Simulation summary

At the r2SCAN level, ScHf2Sn2 (P4/mbm) shows a magnetic moment of 0.13 μB per atom.
According to r2SCAN, Sc5ZrAl6 (#71) has a magnetic moment of 0.00 μB per atom.
According to r²SCAN+rVV10, La2ThPuSe4 (P2/m) has a magnetic moment of 0.00 μB per atom.
According to r²SCAN+rVV10, YMnInSe3 (#11) has a magnetic moment of 0.00 μB per atom.
According to r²SCAN+rVV10, Zr6RuBr15 (Im-3m) has a magnetic moment of 0.04 μB per atom.
According to r2SCAN, TlCeP2S6 (#14) has a magnetic moment of 0.10 μB per atom.
At the r²SCAN+rVV10 level, LaYSb (#129) shows a magnetic moment of 0.06 μB per atom.
According to r²SCAN+U, LiNpBr5 (C2/c) has a magnetic moment of 0.00 μB per atom.